nitrogen vacancy near the Al2O3/GaN(0001) interface, 1.5 Å deep in GaN from interface 1, the Ga-polar (0001) face of GaN in contact with Al2O3, 4-fold Ga coordinated / TASK (remark: one site in one model; a metastable level in HSE06; the defect moves or rebonds away from this site; includes a wider rearrangement of the stack; not converged with the cell's size; the same calculation in HSE06 missed its lab check) / thermodynamic charge transition level ε(+3/+2) referenced to the GaN valence band maximum 1.40 eV
an N dangling bond (backed by two Si and one Ga) near the interface of Si3N4 on the polar faces of GaN, 1.1 Å into the amorphous Si3N4 from interface 1, the Ga face, (0001), of GaN against Si3N4 / TASK (remark: one site in one model; the same calculation in HSE06 missed its lab check) / thermodynamic charge transition level ε(0/-1) referenced to the GaN valence band maximum 1.11 eV
H_i near the interface of Al0.25Ga0.75N grown pseudomorphically on GaN(0001), 2.7 Å from interface 1 on the GaN side, Ga-polar GaN(0001)/Al0.25Ga0.75N, bound to 1 N in the +1 charge state and 3 Ga in the -1 state / TASK (remark: one site in one model; a metastable level in HSE06; the same calculation in HSE06 missed its lab check) / thermodynamic charge transition level ε(0/-1) referenced to the GaN valence band maximum 1.47 eV
O vacancy near the interface of SiO2 on the polar faces of GaN, interface 1, GaN (0001) (Ga face)/amorphous SiO2, d = 4.4 Å into the SiO2, site bonded to 2 Si atoms / TASK (remark: one site in one model; one charge is only metastable; the defect moves or rebonds away from this site; a nearby site is lower; a lower state of another sort isn't counted; not converged with the cell's size; the same calculation in HSE06 missed its lab check) / thermodynamic charge transition level ε(+2/+1) referenced to the GaN valence band maximum 6.31 eV